DFT results

We ran HSE06 on copper magnesium oxide (CuMg₅O₆) (C2/m, no. 12) and found that its magnetic moment per atom is 0.00 μB per atom.
When antiperovskite Fe₃PdN is calculated with r2SCAN, the magnetic moment per atom is 1.76 μB per atom.
We ran r2SCAN on Hf₂Bi intermetallic (C2/m, no. 12) and found that its magnetic moment per atom is 0.00 μB per atom.
We ran r2SCAN on Pd₃Zn₂₃ intermetallic (P-6, no. 174) and found that its magnetic moment per atom is 0.00 μB per atom.
When AlTa2CS2 (P63/mmc) is calculated with r2SCAN+rVV10, the magnetic moment per atom is 0.00 μB per atom.
When CaNiGe (P4/nmm) is calculated with r2SCAN, the magnetic moment per atom is 0.00 μB per atom.
When ZnFe3N4 (P-43m) is calculated with r2SCAN, the magnetic moment per atom is 0.00 μB per atom.
When Ti₄Co₉Al₃ intermetallic (Pm-3m, no. 221) is calculated with r2SCAN, the magnetic moment per atom is 0.61 μB per atom.
When actinium rhodium oxide (AcRhO₃) (Pnma, no. 62) is calculated with r2SCAN, the magnetic moment per atom is 0.00 μB per atom.
When HfTcRhIn intermetallic (F-43m, no. 216) is calculated with r2SCAN, the magnetic moment per atom is 0.00 μB per atom.
When titanium silicide (Ti₃Si₂) (P6₃22, no. 182) is calculated with r2SCAN (remark: the magnetic order is undecided), the magnetic moment per atom is 0.01 μB per atom.
When Cd4SeS3 (Pmn21) is calculated with r2SCAN, the magnetic moment per atom is 0.00 μB per atom.